DFT results

| Crystal | System | Method | Remark | Result |
|---|---|---|---|---|
| glassy Ga₂O₃ | Ga atom (bonded to 4 O; to 5 O without the defect; 2.28 Å from the defect) at an O vacancy (charge +2; the missing O was bonded to 3 Ga; nearest metals Ga at 1.4 Å, Ga at 2.0 Å, Ga at 2.3 Å, Ga at 2.7 Å and Ga at 3.3 Å) | HSE06 on r2SCAN geometries | such values missed their lab check; a learned potential made the glass | ⁷¹Ga C_Q -25.3 MHz |
| low-density amorphous InGaZnO₄ (5.53 g/cm³) | Ga atom (bonded to 4 O; 3.41 Å from the defect) at an O vacancy holding two H (charge 0; as two H on metals; the missing O was bonded to 3 In and 1 Ga; nearest metals Ga at 1.9 Å, In at 2.3 Å, In at 2.4 Å, In at 2.8 Å and Zn at 3.3 Å) | r²SCAN | such values missed their lab check; a learned potential made the glass; includes a lasting rearrangement of the glass | ⁷¹Ga C_Q -11.9 MHz; quadrupole asymmetry parameter η 0.21 |
| amorphous oxide of In and Ga in the atomic ratio 2:1 | Ga atom (bonded to 5 O; 3.95 Å from the defect) at interstitial H (charge -1; as H on metal; nearest metals In at 1.8 Å, In at 2.0 Å, In at 3.0 Å, In at 3.4 Å and Ga at 3.5 Å) | r²SCAN | such values missed their lab check; a learned potential made the glass; usually not the lowest form at this charge; includes a lasting rearrangement of the glass | ⁷¹Ga C_Q -7.7 MHz; quadrupole asymmetry parameter η 0.67 |
| amorphous In-Ga-Zn oxide (In:Ga:Zn = 2:3:1) | Ga atom (bonded to 4 O; 3.83 Å from the defect) at an O vacancy holding one H (charge -1; as H on metal; the missing O was bonded to 2 In, 1 Ga and 1 Zn; nearest metals In at 1.7 Å, Zn at 2.2 Å, Ga at 2.3 Å, In at 3.1 Å and Ga at 3.4 Å) | r²SCAN | such values missed their lab check; a learned potential made the glass; it may ionize in a larger cell; metals trap two of the electrons, and in HSE06 such forms are almost never as stable as charge +1 | ⁷¹Ga C_Q -16.0 MHz; quadrupole asymmetry parameter η 0.52 |
| amorphous oxide of Ga and Zn in the atomic ratio 1:2 | Ga atom (with a share of the trapped electrons; neighbours O at 1.90, 1.91 and 1.93 Å; nearest metal Zn at 2.60 Å; 5.35 Å from the defect) at interstitial H (charge -1; as a hydroxyl; nearest metals Zn at 2.5 Å, Zn at 2.6 Å, Ga at 2.7 Å, Zn at 2.7 Å and Ga at 2.7 Å) | LAK on r2SCAN geometries | such values missed their lab check; a learned potential made the glass; metals trap two of the electrons, and in HSE06 such forms are almost never as stable as charge +1; includes a lasting rearrangement of the glass; the sign means little, as η is near 1 | ⁷¹Ga C_Q -21.9 MHz; quadrupole asymmetry parameter η 0.93 |
| amorphous In-Ga oxide (In:Ga = 1:5) | Ga atom (bonded to 4 O; 3.77 Å from the defect) at interstitial H (charge +1; as a hydroxyl; nearest metals Ga at 2.3 Å, Ga at 2.5 Å, In at 2.5 Å, Ga at 2.6 Å and Ga at 3.0 Å) | LAK on r2SCAN geometries | such values missed their lab check; a learned potential made the glass | ⁷¹Ga C_Q -18.0 MHz |
| amorphous In-Ga-Zn oxide (In:Ga:Zn = 1:3:2) | Ga atom (bonded to 5 O at 1.84 to 2.08 Å), defect-free, quenched sample 6 | LAK on r2SCAN geometries | such values missed their lab check; a learned potential made the glass | ⁷¹Ga C_Q -20.0 MHz |
| amorphous oxide of Ga and Zn in the atomic ratio 2:1 | Ga atom (neighbours O at 1.82, 1.87 and 1.88 Å; H at 1.54 Å; nearest metal Ga at 2.72 Å; 1.54 Å from the defect) at an O vacancy with one H 3.5 Å away (charge -1; as H on metal; the missing O was bonded to 2 Ga and 1 Zn; the metals nearest to the vacant site are Ga at 1.3 Å, Ga at 1.8 Å, Zn at 2.1 Å, Ga at 3.2 Å and Ga at 3.5 Å) | HSE06 on r2SCAN geometries | such values missed their lab check; a learned potential made the glass; metals trap two of the electrons | ⁷¹Ga C_Q -26.7 MHz; quadrupole asymmetry parameter η 0.30 |
| amorphous Ga-Zn oxide (Ga:Zn = 5:1) | Ga atom (bonded to 4 O; 2.33 Å from the defect) at an O vacancy holding one H (charge +1; as H on metal; the missing O was bonded to 2 Ga and 1 Zn; nearest metals Ga at 1.7 Å, Zn at 2.0 Å, Ga at 2.5 Å, Ga at 2.8 Å and Ga at 3.2 Å) | HSE06 on r2SCAN geometries | such values missed their lab check; a learned potential made the glass | ⁷¹Ga C_Q 26.7 MHz |
| amorphous multicomponent oxide with In, Ga and Zn cations in a mole ratio of 1:4:1 | Ga atom (bonded to 4 O; 2.97 Å from the defect) at an O vacancy (charge +2; the missing O was bonded to 2 Ga and 1 Zn; nearest metals Zn at 2.0 Å, Ga at 2.4 Å, Ga at 3.0 Å, Zn at 3.5 Å and In at 3.6 Å) | HSE06 on r2SCAN geometries | such values missed their lab check; a learned potential made the glass; the sign means little, as η is near 1 | ⁷¹Ga C_Q 20.6 MHz |
| amorphous multicomponent oxide with In, Ga and Zn cations in a mole ratio of 3:2:1 | Ga atom (bonded to 4 O at 1.81 to 1.88 Å) (the higher in coupling of 2 such), pristine, quenched model 4 | LAK on r2SCAN geometries | such values missed their lab check; a learned potential made the glass | ⁷¹Ga C_Q 12.8 MHz |
| amorphous multicomponent oxide with In, Ga and Zn cations in a mole ratio of 1:3:6 | Ga atom (neighbours O at 1.80, 1.80 and 1.80 Å; H at 1.68 Å; nearest metal Ga at 3.03 Å; 1.68 Å from the defect) at an O vacancy holding one H (charge +1; as H on metal; the missing O was bonded to 2 Ga and 1 Zn; nearest metals Ga at 1.8 Å, Ga at 1.8 Å, Zn at 2.6 Å, Zn at 3.2 Å and Ga at 3.4 Å) | HSE06 on r2SCAN geometries | such values missed their lab check; a learned potential made the glass | ⁷¹Ga C_Q 19.3 MHz; quadrupole asymmetry parameter η 0.24 |
| amorphous In-Ga oxide (In:Ga = 1:2) | Ga atom (bonded to 4 O at 1.81 to 1.91 Å) (the lower in coupling of 2 such), defect-free, quenched sample 4 | r2SCAN with semicore states | such values missed their lab check; a learned potential made the glass | ⁷¹Ga C_Q -20.1 MHz |
| amorphous oxide of Ga and Zn in the atomic ratio 1:5 | Ga atom (bonded to 4 O at 1.80 to 1.89 Å) (the higher in coupling of 2 such), pristine, quenched model 3 | LAK on r2SCAN geometries | such values missed their lab check; a learned potential made the glass | ⁷¹Ga C_Q 10.9 MHz |
| amorphous multicomponent oxide with In, Ga and Zn cations in a mole ratio of 1:2:1 | Ga atom (bonded to 5 O; 2.51 Å from the defect) at interstitial H (charge -1; as a hydroxyl; nearest metals Ga at 2.2 Å, Zn at 2.4 Å, Zn at 2.5 Å, Ga at 2.5 Å and Zn at 2.6 Å) | LAK on r2SCAN geometries | such values missed their lab check; a learned potential made the glass; metals trap two of the electrons, and in HSE06 such forms are almost never as stable as charge +1; includes a lasting rearrangement of the glass | ⁷¹Ga C_Q 9.3 MHz |
| amorphous oxide of Ga and Zn in the atomic ratio 1:1 | Ga atom (bonded to 5 O; 3.34 Å from the defect) at an O vacancy holding one H (charge +1; as H on metal; the missing O was bonded to 2 Ga and 1 Zn; nearest metals Ga at 1.6 Å, Ga at 2.0 Å, Zn at 2.5 Å, Zn at 3.1 Å and Zn at 3.3 Å) | HSE06 on r2SCAN geometries | such values missed their lab check; a learned potential made the glass | ⁷¹Ga C_Q -23.3 MHz |
| amorphous oxide of In and Ga in the atomic ratio 1:1 | Ga atom (bonded to 4 O at 1.79 to 1.94 Å), pristine, quenched model 6 | r2SCAN with semicore states | such values missed their lab check; a learned potential made the glass | ⁷¹Ga C_Q -29.9 MHz |